DFT results

Compound & Symmetry & Case & Method & Result \\
\hline
tetragonal Ir-Pt-Al compound Ir$_{3}$PtAl$_{4}$ & P4/mmm & - & DFT (LDA) & density of states N(E) averaged over approximately E$_{F}$ ± 0.4 eV 0.207 states/eV per atom \\
H-phase Ti$_{2}$AlC & - & Zn$_{Ti}$ defect, substitution level 1/16 & DFT-PBEsol & density of states N(E) averaged over approximately E$_{F}$ ± 0.4 eV 0.472 states/eV per atom \\
ZrAgAl & P63/mmc & (11-20) surface, 9.1 Å film & EAM (force field) & E$_{surf}$ 1.12 J m⁻² \\
trigonal Ti$_{4}$Si$_{2}$CN & P$\bar{3}$m1 & Al$_{Si}$ defect, substitution level 1/8 & DFT-HSE06 & density of states N(E) averaged over approximately E$_{F}$ ± 0.4 eV 0.319 states/eV per atom \\